Computed values

Crystal & Symmetry & Case & Method & Remark & Ionization potential (IP) [eV] \\
\hline
SnGe$_{5}$S$_{3}$Se$_{3}$ & - & 2D slab & PBE & doubtful & 4.88 \\
RbAuS & Cmcm & (100) surface, 16.5 Å film & HSE06 & - & 4.85 \\